First-principles data

r²SCAN predicts that ThTiO4 [I41/a] has a ΔHf of -3.75 eV atom⁻¹.

r²SCAN+U gives copper(I) perrhenate (CuReO4) [P3_121] a ΔHf of -1.52 eV atom⁻¹.

r²SCAN+rVV10 predicts that lithium carbide (Li2C2) [Immm] has a ΔHf of -0.07 eV atom⁻¹. In the lab, it shows a formation enthalpy of -59.5 kJ/mol (orthorhombic, 298.15 K).

r²SCAN+rVV10 gives Pr4InTe3 [Pm-3m] a ΔHf of -1.47 eV atom⁻¹.

r²SCAN predicts that Cr4CN3 [P-6m2] has a ΔHf of -0.39 eV atom⁻¹.

HSE06+D3 predicts that Al2ZnSe3 [P3m1] has a ΔHf of -0.75 eV atom⁻¹.

r²SCAN gives ordered ScZr0.8Ti0.2CoNiAs2 [R3m] a ΔHf of -0.97 eV atom⁻¹.

r²SCAN predicts that Ga4Ru4Ge4Si [Cmce] has a ΔHf of -0.26 eV atom⁻¹.

r²SCAN+rVV10 predicts that BeAl2Se4 [I-42m] has a ΔHf of -0.99 eV atom⁻¹.

r²SCAN gives Ti4Pd3BaO12 [I23] a ΔHf of -2.39 eV atom⁻¹.

r²SCAN+U gives nickel aluminate (NiAl2O4) [Imma] a ΔHf of -2.77 eV atom⁻¹. Experimentally, NiAl2O4 (Fd-3m) has a formation enthalpy of -1915.9 kJ/mol (298 K).

r²SCAN+rVV10 gives KInThCl6 [P-6] a ΔHf of -2.19 eV atom⁻¹.